PBEsol on r2SCAN+rVV10 geometries run on polar o-phase (Pca21) HfO2 (001) film with 6 layers of metal ions and vacuum on both sides, ε_biaxial = +1.5%, 1 OH⁻(ads) on P+ and 1 H⁺(ads) on P− per cell of area 27 Å², polar axis ∥ [001] (remark: not checked against measurements; sensitive to the arrangement of H) finished: ΔE_vac (P+ surface minus P− surface) = 0.30 eV
PBEsol on r2SCAN+rVV10 geometries run on polar o-phase (Pca21) ZrO2 (011) film with 8 layers of metal ions and vacuum on both sides, top and bottom surfaces each with 1 adsorbed NH3 per 38 Å² cell, polar direction c (remark: not checked against measurements; it may have no barrier to the lower form; sensitive to the arrangement of H; only metastable) finished: ΔE_vac (P+ surface minus P− surface) = -1.78 eV
r2SCAN on r2SCAN+rVV10 geometries run on a free-standing (011) film of 8 cation layers cut from polar orthorhombic (Pca21) Hf0.5Zr0.5O2, polar axis c, Hf and Zr in alternate planes, with 1 HCl taken up on each face per 37 Å² cell (remark: not checked against measurements; it may have no barrier to the lower form; sensitive to the arrangement of H; only metastable) finished: ΔE_vac (P+ surface minus P− surface) = -2.61 eV